At the r2SCAN with HSE06's shift level, melt-quenched amorphous Sb–Te (21 at.% Sb and 79 at.% Te) (remark: a learned potential made the glass) shows an index of refraction at 1550 nm of 5.219.